Simulation summary

crystal, system, theory, remark, C_Q (e²qQ/h) of ⁷¹Ga [MHz]
amorphous InGaZnO4 (cooled at 3 K/ps), "Ga atom (bonded to 4 O at 1.80 to 1.90 Å) (the higher in coupling of 2 such), defect-free, quenched sample 1", r2SCAN with semicore states, such values missed their lab check; a learned potential made the glass, 20.9